First-principles data

LiBa3Mg in Cmcm by PBEsol -> net magnetic moment μ 0.00 μB/atom
AuGe2O48Si21 in #5 by r2SCAN (remark: the magnetic order is undecided) -> net magnetic moment μ 0.01 μB/atom
Ni3O6Tl in #12 by r2SCAN -> net magnetic moment μ 0.00 μB/atom
BaGaPd in #62 by r2SCAN -> net magnetic moment μ 0.00 μB/atom
CaGa2O4 in #227 by HSE06 -> net magnetic moment μ 0.00 μB/atom
Nb7Rh6 in #166 by r2SCAN -> net magnetic moment μ 0.00 μB/atom
BHf4N3 in #221 by r2SCAN -> net magnetic moment μ 0.00 μB/atom
GaTi3Zn2 in #65 by PBEsol -> net magnetic moment μ 0.00 μB/atom
S6Sc5 in #12 by r2SCAN -> net magnetic moment μ 0.00 μB/atom
NbMo2O6 in P42/mnm by r2SCAN -> net magnetic moment μ 0.00 μB/atom
Hf3PdTc2 in #123 by r2SCAN -> net magnetic moment μ 0.00 μB/atom
CdO6V2 in #62 by r2SCAN -> net magnetic moment μ 0.00 μB/atom